At the transition-state theory on optB88-vdW//r²SCAN+rVV10 level, HfCl4 adsorbed on a full inhibitor layer of butyltrihydroxysilane (bound by Si(nBu)(OH)3 + NH2* → SiC4H11O3* + NH3; 3.4 per nm²), less one molecule per cell, on amorphous Si₃N₄ with 4.3 NH₂ and 4.3 NH per 100 Å² of surface (1.16 nm² cell) (remark: not checked against measurements; one patch of a glass that a learned potential made; the reference layer relaxed to a lower form; the slab has a lower form; with estimated vibrations) shows a Arrhenius activation energy of molecular desorption (250 °C) of 1.74 eV, a log10 of the rate constant of molecular desorption in s⁻¹ (150 °C) of -1.9, a log10 of the rate constant of molecular desorption in s⁻¹ (250 °C) of 2.0 and a log10 of the rate constant of molecular desorption in s⁻¹ (350 °C) of 4.7.
At the PBEsol on HSE06 geometries level, a vacancy of O in rutile SnO2 (P42/mnm) (charge +1, spin 1/2, about C2v symmetry, nucleus: Sn with 6 O at 2.05 to 2.09 Å, 4.82 Å from the atom with the most spin, mean of 4 alike) shows a net spin on the atom (in its Voronoi cell) of 0.004 electrons.
At the hybrid DFT (HSE06) level, aluminum-site zinc (Zn(Al)) in GaAl₇N₈ (Cm) (an ordered alloy, on the 2a site with 4 N neighbours at a mean 1.90 Å) (remark: the host's gap may be too narrow; not checked against measurements) shows a transition level above valence band (0/-1) of 0.82 eV and a transition level below conduction band (0/-1) of 4.41 eV.
At the scalar-relativistic r²SCAN level, an isolated pair of neutral Ne and Ti atoms (lowest electronic state found, spin-unrestricted) shows an expectation value of S² (1.5 Å apart) of 2.19, an expectation value of S² (1.6 Å apart) of 2.21, an expectation value of S² (1.8 Å apart) of 6.00, an expectation value of S² (2 Å apart) of 6.00, an expectation value of S² (2.2 Å apart) of 6.00 and an expectation value of S² (2.4 Å apart) of 6.00.
According to DFT (r2SCAN), Ta solute at the Σ9(114)[1-10] STGB in bcc Mo (substituting for Mo 3.4 Å from the boundary plane, one solute atom per 0.84 nm²) (remark: this method missed its lab check) has a segregation energy from a substitutional site in bulk Mo (negative if bound) of 0.14 eV.
According to RPBE//rev-vdW-DF2, the reaction Ta(NH2)Br* → Ta(HBr)(NH)* on N-terminated ε-TaN(10-11) (remark: only an estimate, as no saddle converged) has an activation barrier from the adsorbed reactant of 2.69 eV.
At the binary-encounter-Bethe (BEB) theory on Hartree-Fock orbitals with an ωB97M-V threshold level, gaseous CBr2 (name: dibromomethylene) (remark: not checked against measurements) shows a peak total electron-impact ionization cross section of 9.54 Å² and an electron energy at the peak of the ionization cross section of 65 eV.
At the RPBE//rev-vdW-DF2 level, the reaction Co(CH3C(O)CHC(CH2)O)(acac)2* → Co(acac)2* + CH3C(O)CHC(CH2)O* on Co/Si-terminated CoSi(100) (acac: acetylacetonate) (remark: this method puts whole depositions too far uphill) shows a reaction energy (each species adsorbed separately) of -0.89 eV.
At the DFT (r2SCAN) level, an In atom (neighbours O at 2.11, 2.12, 2.13 and 2.23 Å; nearest metal Ga at 3.09 Å; 1.96 Å from the defect) with the most spin in its sphere at an O vacancy (charge +1; the missing O was bonded to 1 In, 2 Ga and 1 Zn; nearest metals In at 2.0 Å, Ga at 2.0 Å, Zn at 2.5 Å, Ga at 2.5 Å and Ga at 3.5 Å) in amorphous In-Ga-Zn-O (In:Ga:Zn = 3:2:1) (remark: a learned potential made the glass; this form is never the stable one in HSE06) shows a net s spin on the atom (in its PAW sphere) of 0.056 electrons, a net p spin on the atom (in its PAW sphere) of 0.072 electrons and a net d spin on the atom (in its PAW sphere) of 0.011 electrons.
According to B2GP-PLYP-D3(BJ)//ωB97X-D3(BJ), the gas-phase dissociative electron attachment e⁻ + SnMe3(OPh) → SnMe2(OPh) + CH3⁻ (remark: not checked against measurements) has a thermochemical threshold energy at 0 K of 2.92 eV.
According to HSE06 on r²SCAN geometries, an O atom (bonded to 2 In, 1 Ga and 1 Zn; to 2 In and 1 Ga without the defect; 3.93 Å from the defect) at an O vacancy holding two H (charge +2; as one H on metal and a hydroxyl; the missing O was bonded to 2 In, 1 Ga and 1 Zn; nearest metals Zn at 2.0 Å, Ga at 2.1 Å, In at 2.5 Å, In at 2.9 Å and Ga at 3.2 Å) in amorphous In-Ga-Zn oxide (In:Ga:Zn = 1:2:1) (remark: such values missed their lab check; a learned potential made the glass) has a quadrupole coupling C_Q of ¹⁷O of 4.03 MHz.
According to ωB97M-V//ωB97X-D3(BJ), gaseous Ru(Me-amd)(CO)⁻ (triplet, anion of: carbonyl(N,N'-dimethylacetamidinato)ruthenium) (remark: the singlet is spin-contaminated, so the true gap may differ much) has an electronic energy of the singlet relative to the triplet of 0.18 eV.